CuInSnSe<sub>4</sub> (space group I-4, no. 82) was studied in r2SCAN meta-GGA, where its bulk modulus K equals 33 GPa.

HfAs (space group P2<sub>1</sub>3, no. 198) was studied in r2SCAN meta-GGA, where its bulk modulus K equals 140 GPa.

Within r2SCAN meta-GGA, Sm3MgMn4Si4 (space group P4mm) is found to have a cell volume per atom of 19 Å³ per atom.

Within r2SCAN meta-GGA, Co<sub>2</sub>O<sub>3</sub> (space group Pbcn, no. 60) is found to have a cell volume per atom of 8 Å³ per atom.

Pt<sub>2</sub>Te<sub>3</sub> (space group R-3m, no. 166) was studied in r2SCAN meta-GGA, where its majority-minus-minority spin polarisation of the current equals 0.00 %, its lowest plasma frequency ω<sub>p</sub> along any direction equals 2.44 eV, its ω<sub>p</sub> (maximum over directions) equals 4.15 eV, its electron mean free path–resistivity product λρ_0 equals 26.3 10⁻¹⁶ Ω m², its best-axis ρλ product equals 20.6 10⁻¹⁶ Ω m² and its worst-axis ρλ product equals 58.8 10⁻¹⁶ Ω m².

Within r2SCAN meta-GGA, Ac<sub>4</sub>GeSe<sub>3</sub> (space group I4/mmm, no. 139) is found to have a cell volume per atom of 33 Å³ per atom.

Within r2SCAN meta-GGA, Ti<sub>2</sub>InN MAX phase is found to have a ΔE<sub>f</sub> of -1.2 eV atom⁻¹.

A (102)-oriented surface of In<sub>2</sub>PbSe (space group I-42d, no. 122) was studied in r2SCAN+rVV10, where its surface formation energy equals 0.4 J/m2.

Sc<sub>4</sub>AsTe<sub>3</sub> (space group Cmmm, no. 65) was studied in the Boltzmann equation for a metal (r2SCAN, scaled by Ziman's formula, with PBEsol's spin-orbit correction), where its electrical resistivity due to phonon scattering at 77 K in the Ziman approximation, using r2SCAN with any correction for spin-orbit interaction equals 7.32 μΩ cm.

Cu3In2GaSe6 (space group C2) was studied in Boltzmann equation in r2SCAN+rVV10, where its ratio of κ<sub>L</sub> in the most conductive direction to that in the least conductive at 300 K (Boltzmann transport, r²SCAN) equals 1.10, its smallest principal value of the lattice thermal conductivity tensor at 300 K from the Boltzmann transport equation with r²SCAN equals 5.54 W/m·K, its ⟨Γ/ω⟩ (phonon BTE, r2SCAN, 300 K) equals 2.96 % and its direction-averaged lattice thermal conductivity κ<sub>L</sub> at 300 K from dispersion-corrected r2SCAN equals 5.82 W/m·K.

A (110)-oriented surface of ZrMnSi<sub>2</sub> (space group Immm, no. 71) was studied in r2SCAN meta-GGA, where its WF equals 4.3 eV.

Hf3Zn5 (space group Cmmm) (start: r²SCAN) was studied in G0W0 from r2SCAN, where its excited-electron lifetime at 2 eV from one-shot GW equals 6.38 fs, its inelastic mean free path of electrons at 2 eV from one-shot GW equals 2.2 nm, its G0W0 hole lifetime at 2 eV equals 4.9 fs, its G0W0 hole inelastic mean free path at 2 eV equals 2.5 nm and its inelastic mean free path of electrons at 5 eV from one-shot GW equals 0.6 nm.